When [Ru(N2H4)(H2O)5]³⁺ dissolved in water (octahedral, doublet, ligand bound by 1 amine N; ligand, in any protonation state: hydrazine) is calculated with B3LYP-D4/C-PCM with no outer waters, the Ru–N coordination bond length for the ligand's amine group is 2.083 angstrom, the distance from Ru to the nearest coordinated water oxygen is 2.030 angstrom and the d_max(Ru–OH2) is 2.132 angstrom.